Computed values

crystal; symmetry; case; method; remark; result
Ta2Ru3IrAl2; #99; -; HSE06; doubtful: it includes the strain energy of another functional's geometry; formation energy from the elements -0.86 eV atom⁻¹
LiFeF6; R-3; +5.4% shear strain between [0001] and [11-20]; PBEsol; -; minimum optical phonon frequency ω_min at the Γ point (imaginary modes negative) 77.63 1/cm
ordered Cd0.5Zn0.5Se0.75Te0.25; #160; -; WC; doubtful: it includes the strain energy of another functional's geometry; formation energy from the elements -0.52 eV atom⁻¹
InMnVH6; #149; -; r2SCAN; doubtful: the cell isn't fully relaxed; "c44 13.85 GPa; largest local magnetic moment (spin contribution) 1.379 μB; isotropic Poisson ratio (VRH) 0.273; polycrystalline P-wave velocity 3.675 km s⁻¹; v_t (polycrystal) 2.055 km s⁻¹; θ_D from the mean sound velocity 306.4 K"